Computed values

At the r²SCAN level, delafossite silver cobalt oxide (R-3m) (no spin) shows a bulk modulus B of 188 GPa.
According to r2SCAN+rVV10, calcium bismuth oxide (Ca4Bi2O) (I4/mmm) has a bulk modulus B of 51 GPa.